Calculated properties

low-density a-InGaZnO4 model with ρ = 5.24 g·cm⁻³, Ga atom (with a share of the trapped electrons; neighbours O at 1.86, 1.87 and 1.92 Å; nearest metal Ga at 2.44 Å; 1.45 Å from the defect) at an O vacancy (charge 0; the missing O was bonded to 2 Ga and 1 Zn; nearest metals Ga at 1.5 Å, Ga at 1.6 Å, Zn at 1.9 Å, Zn at 3.1 Å and Ga at 3.7 Å) by HSE06 ΔSCF on r²SCAN geometries (remark: not checked against measurements; a learned potential made the glass) => core-level Ga 2p binding-energy shift (relative to its element's mean in the defect-free film) -0.18 eV